Computed values

Formula  Symmetry  System  Method  Remark  Result
a single H adatom on bare rutile TiO2(110)  -  -  r2SCAN+rVV10  not checked against measurements; may depend on the cell and k-mesh; depends on the slab's thickness  adsorption energy from the free atom (negative if bound) -2.681 eV
trisilylamine adsorbed on bare MgO(100)  -  coverage 0.71 per nm², intact  r2SCAN+rVV10  at best metastable, as a reacted form is lower in r2SCAN+rVV10  deformation energy of the surface 0.53 eV; deformation energy of the adsorbate 2.95 eV; interaction energy of the deformed adsorbate and surface -4.74 eV; nonlocal dispersion term of the adsorption energy -0.47 eV
complex between the products RhI(PF3)2 and HCl of the gas-phase RhCl(PF3)2 + HI protolysis  -  singlet  ωB97M-V//ωB97X-D3(BJ)  not checked against measurements  enthalpy at 298 K relative to the separated reactants -103.6 kJ/mol
gas-phase protolysis Ir(EtCp)(chd) + HI → Ir(chd)I + EtCpH  -  EtCpH: 1-ethylcyclopentadiene, chd: 1,3-cyclohexadiene  ωB97X-D3(BJ)  -  Ir-I distance (new bond in the first product) 2.52 Å; Ir-I Mayer bond order (new bond in the first product) 1.01; Hirshfeld charge on the Ir in the first product 0.10 e; H-C distance (new bond in the second product) 1.11 Å; H-C Mayer bond order (new bond in the second product) 0.92
H/Si(100)-(2×1) at 1 ML coverage (one H on each dimerized Si)  -  band of the antisymmetric deformation of CH3 bonded to N (mixed with the antisymmetric deformation of CH3 bonded to C; 6 modes per cell) at the reacting site after the step Si-H* + Hf(NEtMe)4 → Si-Hf(NEtMe)3* + HNEtMe, 1.2 nm² cell  rev-vdW-DF2  not checked against measurements; the product may have lower forms  infrared intensity (per cell, field normal to the surface) 19 km/mol
SnP  I4mm  r2SCAN structure  LAK  -  product ρλ of resistivity and mean free path (constant mean free path, along a) 9.00 ×10⁻¹⁶ Ω m²; product ρλ of resistivity and mean free path (constant mean free path, along c) 80.6 ×10⁻¹⁶ Ω m²; product ρλ of resistivity and mean free path (constant mean free path, from the conductivity's mean over directions) 12.8 ×10⁻¹⁶ Ω m²
BN(C(CH3)(NCH3))(CH3)_ad → Me-amd_ad + B_ad at the ruthenium (10-15) surface  -  Me-amd: N,N'-dimethylacetamidinate  rev-vdW-DF2  -  B-N distance in the transition state (breaking bond) 2.15 Å; magnitude of the transition state's imaginary frequency (rigid slab) 239 cm-1; net Bader charge on the adsorbate in the transition state -0.27 e; zero-point correction to the forward barrier -0.06 eV
an isolated pair of neutral Y and Tl atoms  -  lowest electronic state found, head-on collision, by centre-of-mass energy  scalar-relativistic LDA  not checked against measurements  distance of closest approach (at 300 eV) 0.979 Å; distance of closest approach (at 1000 eV) 0.731 Å; distance of closest approach (at 3000 eV) 0.531 Å
IrF6* dissociation to IrF5* + F* on Si/Ir(111) with 7.8 Si atoms/nm²  -  1.03 nm² cell  RPBE//rev-vdW-DF2  the surface itself rearranges; it binds differently on the clean surface; further bonds break past the saddle  energy of the transition state less that on the clean surface, both relative to the gas -2.77 eV
clean Cu(111)  -  inhibitor layer of benzotriazole (bound by benzotriazole → C6H4N3* + ½ H2), 1.48 nm² cell  RPBE//r2SCAN+rVV10  r2SCAN+rVV10 missed its lab check on layers' densities and losses  reaction energy per added molecule (from 4 to 4.7 per nm²) 2.11 eV; reaction energy per added molecule (from 4.7 to 5.4 per nm²) 4.09 eV
Br/Ge(100)-(2×1) with Br-Ge-Ge-Br dimers  -  etch step (*Ge)2(*GeBr)GeBr + Br2(g) → (*Ge)2GeBr2 + *GeBr2 (Br2 breaking the Ge-Ge dimer bond), 1.28 nm² cell  rev-vdW-DF2//r2SCAN+rVV10  r2SCAN+rVV10 missed its lab check on barriers; a lower path may exist  activation barrier (from the adsorbed state) 0.47 eV; transition-state energy (relative to the separated reactants) 0.20 eV; reverse barrier 0.82 eV; overall barrier (largest rise from any state to a later one) 0.47 eV
[CeF6]3− in water  -  octahedral, doublet  B3LYP-D4/C-PCM with no outer waters  -  highest harmonic wavenumber 369 cm-1
Ta  P42/mnm  ruthenium diffusing interstitially  optB86b-vdW on r2SCAN geometries  not checked against measurements; activation energies built on it missed their lab check  migration barrier (along [001]) 1.22 eV; migration barrier (in all three dimensions) 1.30 eV
non-crystalline In-Ga oxide of metal composition In:Ga = 1:1  -  In atom (neighbours O at 2.10, 2.15, 2.16, 2.17 and 2.23 Å; nearest metal In at 3.23 Å; 5.01 Å from the defect) at interstitial H (charge 0; as a hydroxyl; nearest metals Ga at 2.4 Å, Ga at 2.6 Å, In at 2.7 Å, In at 2.8 Å and Ga at 2.8 Å)  LAK on r2SCAN geometries  not checked against measurements; a learned potential made the glass; the isotropic part lacks core polarization; this form is never the stable one in HSE06  isotropic ¹¹⁵In hyperfine coupling 57.5 MHz; principal ¹¹⁵In hyperfine value (smallest in size) 56.7 MHz; principal ¹¹⁵In hyperfine value (middle in size) 57.0 MHz; principal ¹¹⁵In hyperfine value (largest in size) 58.9 MHz
clean Co(0001)  -  trimethylaluminium adsorbed, 0.84 nm² cell  r2SCAN+rVV10  a lower, reacted state exists; the adsorbed molecule has a nearly broken bond  molecular adsorption energy (negative if bound) -1.56 eV
vacant Ga site with added H near the interface between amorphous Al2O3 and the amorphous InGaZnO4 beneath it  -  2.2 Å into the amorphous InGaZnO4 from interface 1  HSE06 hybrid DFT  one site in one model; a metastable level; the glass itself may hold the carrier; the passivant doesn't stay bonded at the defect; includes a wider rearrangement of the stack; its depth differs with its charge; this method missed its lab check  transition level above valence band of amorphous InGaZnO4 (+3/+2) 0.20 eV; transition level above valence band of amorphous InGaZnO4 (+2/+1) 1.69 eV
an O vacancy near the interface of amorphous Al2O3 on amorphous InGa3Zn2O8  -  2.6 Å into the amorphous InGa3Zn2O8 from interface 1, total charge +1, reaction: H in the O vacancy → the vacancy + H on a nearby anion  r2SCAN + transition-state theory with a kT/h prefactor  one path at one site in one model; the products have a lower arrangement; not checked against measurements  log10 of the zero-point-corrected reverse rate per second (at 125 °C) 5.2; log10 of the zero-point-corrected reverse rate per second (at 400 °C) 8.6
Si-doped rocksalt GaN with Si on 6.25% of cation sites and charge-compensating cation vacancies on 2.08%  -  stress-free, one quasi-random Ga44Si3N48 cell  r2SCAN meta-GGA  not checked against measurements  lattice constant a 4.201 Å
(100)-(2×1) Si0.5Ge0.5 with one Cl on each dimer atom  -  etch step (*Ge)(*Si)SiCl2 → the surface without it + SiCl2(g) (SiCl2 leaving; once the site has reacted with 1 HCl), 1.22 nm² cell  rev-vdW-DF2//r2SCAN+rVV10  r2SCAN+rVV10 missed its lab check on barriers; a lower path may exist; includes the strain of a crowded layer; one random arrangement of the alloy; the saddle may be that of another motion  activation barrier 1.72 eV; overall barrier (largest rise from any state to a later one, desorption included) 2.28 eV
gas-phase dissociative ionization e⁻ + Mo(NtBu)F2 → MoF2 + NtBu⁺ (rearranged) + 2 e⁻  -  -  PBE0-D3(BJ)//ωB97X-D3(BJ)  not checked against measurements  thermochemical threshold energy at 0 K 10.69 eV
4H-SiC  P63mc  P on Si's site next to interstitial H, 4H polytype, charge 0, Cs symmetry, local vibrational mode: the 5th highest of 5, mostly of atoms other than the defect's H and P, in a phonon gap  r2SCAN meta-GGA  its lab check passed, but had no case like this  harmonic wavenumber 650 cm-1
interstitial oxygen in amorphous indium gallium zinc oxide (In:Ga:Zn = 1:4:1)  -  at a site where it rests at charge 0 as a peroxide ion, with O bonded to Ga at 1.84 Å, Zn at 2.04 Å, and O bonded to In at 2.22 Å, Ga at 2.28 Å  r2SCAN meta-GGA  a learned potential made the glass; not checked against measurements, and a related check on crystals missed; the RPA puts such levels lower in energy; one site in one model; includes a lasting rearrangement of the glass  transition level below conduction band (0/-2) 1.40 eV
the gas-phase dissociative ionization e⁻ + Ru(MeCp)H → RuH + MeCp⁺ + 2 e⁻  -  -  ωB97M-V//ωB97X-D3(BJ)  not checked against measurements; a ground state's spin is unsure  thermochemical threshold energy at 0 K 11.72 eV
D022-TiGa3  -  r2SCAN structure  r2SCAN + SOC  -  mean Fermi velocity 6.79 ×10⁵ m/s